Computed values

formula; functional; remark; result
trigonal Ho₂O₂Se(0001)/hexagonal BeO(112̄0) heterostructure; r2SCAN+rVV10 with HSE06 band edges; 4f levels left out; "valence offset (film less substrate) 2.74 eV; conduction offset (film less substrate) -3.89 eV"
1L-ZrS₃ on a Cu(111) electrode; r2SCAN+rVV10 with HSE06 band edges; "the sheet didn't stay whole; this method failed a lab check: a barrier's change between two contacts, against spectra"; "electron barrier 0.173 eV; hole barrier 1.85 eV"
tetragonal InGaAs₂(001) [zincblende (100)] on top of cubic Si(100); r2SCAN+rVV10; -; "shortest distance across 2.41 Å; interface dipole -0.840 eV"
t-HfO₂(100) on top of cubic InAs(110); r2SCAN+rVV10; -; "work of separation 0.833 J/m²; shortest distance across 2.02 Å; interface dipole -1.51 eV"
1L-PdSe₂ on a Ti₂CCl₂ electrode; r2SCAN+rVV10; -; "unrelaxed work of separation 0.233 J/m²; spacing 3.26 Å; work function of the contact 4.63 eV; change of vacuum level on adding the sheet 0.103 eV"
tetragonal CuAl₂(211) on top of hexagonal InGaO₃(0001); r2SCAN+rVV10; -; "shortest distance across 1.77 Å; interface dipole -0.130 eV"
tetragonal NbRu(101) on top of tetragonal PbClF(001); r2SCAN+rVV10; this method failed a lab check: work of separation; work of separation 0.948 J/m²
tetragonal Pt₂Si(100)/rhombohedral InF₃(011̄2) stack; r2SCAN+rVV10 with HSE06 band edges; this method failed a lab check: a barrier's change between two metals on one substrate; "electron barrier 1.35 eV; hole barrier 5.09 eV"
Zn₀.₁₂₅Cd₀.₈₇₅Te/Cd₀.₄₃₇₅Mg₀.₅₆₂₅Se₀.₆₂₅Te₀.₃₇₅, coherently strained to (001)-oriented Zn₀.₂₅Cd₀.₇₅Te; HSE06 with spin–orbit coupling; -; "electron barrier from the first layer into the second 0.0589 eV; hole barrier from the first layer into the second 0.570 eV; computed first layer's gap 1.30 eV; computed second layer's gap 1.93 eV"
hexagonal Ti(0001) on top of hexagonal Co(0001); r2SCAN+rVV10; -; "work of separation 5.25 J/m²; shortest distance across 2.37 Å"
orthorhombic perovskite BaTiO₃(010) on top of cubic ZnSe(110); r2SCAN+rVV10; -; "work of separation 1.04 J/m²; shortest distance across 2.01 Å; interface dipole -1.86 eV"
Pm-3n Nb3Te(100) on Pnma GeSe(001); r2SCAN+rVV10; this method failed a lab check: work of separation; work of separation 2.58 J/m²
ZnSe(110) with a GdSi overlayer; DFT (r2SCAN); -; interface energy -1.62 J/m²
trigonal HfS₂(0001) on top of hexagonal BN(0001); r2SCAN+rVV10; -; "work of separation 0.303 J/m²; shortest distance across 3.34 Å; interface dipole 0.238 eV"
orthorhombic CaNb₂O₄(100) on top of cubic CaSe(100); r2SCAN+rVV10; -; "work of separation 0.560 J/m²; shortest distance across 2.92 Å; interface dipole 1.08 eV"
amorphous Hf2Ta2O9 on 4H-SiC; r2SCAN with hybrid band edges; "a learned potential made the glass; this method failed a lab check: barrier for electrons"; electron barrier 0.532 eV
tetragonal Sr₂TiO₄(001)/cubic RbH(100) heterostructure; r2SCAN+rVV10 with HSE06 band edges; -; "valence offset (film less substrate) -0.278 eV; conduction offset (film less substrate) -0.645 eV"
rhombohedral NiTiO₃(101̄1)/rhombohedral Al₂O₃(011̄2) heterostructure; r2SCAN+rVV10 with HSE06 band edges; -; "valence offset (film less substrate) 1.11 eV; conduction offset (film less substrate) -2.92 eV"
3C-Ag(110) on top of tetragonal CuInS₂(110); r2SCAN+rVV10; this method failed a lab check: work of separation; work of separation 1.18 J/m²
rock-salt BiSc; r2SCAN+rVV10; -; bulk modulus 66 GPa
P42/mnm TaO2(100) on R-3c AlF3(0001), fit 3; r2SCAN+rVV10; this method failed a lab check: work of separation; work of separation 2.61 J/m²
trigonal CaZn₂As₂(0001)/cubic GaAs(111)B heterostructure; r2SCAN+rVV10 with HSE06 band edges; -; "valence offset (film less substrate) 0.795 eV; conduction offset (film less substrate) 0.703 eV"
Fm-3m Cs2TeBr6(111) on F-43m GaAs(111)B; r2SCAN+rVV10; -; "work of separation 0.269 J/m²; shortest distance across 2.36 Å; interface dipole 0.441 eV"
trigonal Ti₂O(0001) on top of TaN(101̄0) [P6̄2m]; r2SCAN+rVV10; -; "work of separation 6.25 J/m²; shortest distance across 2.10 Å; contact potential -0.00331 eV"
GaN/Al₀.₇Sc₀.₃O₁.₅ interface; dielectric-dependent PBE0; a learned potential made the glass; computed insulator gap 6.78 eV
Pb3Ca on amorphous Al2O3; DFT (r2SCAN); a learned potential made the glass; "work function of the parted electrode 2.79 eV; unrelaxed work of separation 1.32 J/m²"
orthorhombic RuB₂(110) on top of trigonal CaZn₂As₂(101̄1); r2SCAN+rVV10; this method failed a lab check: work of separation; work of separation 1.28 J/m²
cubic Ni₃Ge(110)/orthorhombic Ge₂ON₂(110) stack; r2SCAN+rVV10 with HSE06 band edges; this method failed a lab check: a barrier's change between two metals on one substrate; "electron barrier 2.06 eV; hole barrier 2.40 eV"
defect chalcopyrite ZnIn₂Te₄(100) on top of cubic RbF(100); r2SCAN+rVV10; -; "work of separation 0.134 J/m²; shortest distance across 2.96 Å; interface dipole 0.419 eV"
Pd(111) on Nb2O5(110) (B-type pentoxide structure); r2SCAN+rVV10; -; spacing 2.00 Å
cubic CdS(110)/orthorhombic Zn₂SnO₄(010) [spinel (110)] heterostructure; r2SCAN+rVV10 with HSE06 band edges; -; "valence offset (film less substrate) 0.667 eV; conduction offset (film less substrate) -0.0389 eV"
cubic LaZn(111) on top of orthorhombic GeSe(100); r2SCAN+rVV10; -; "shortest distance across 2.59 Å; interface dipole -0.432 eV"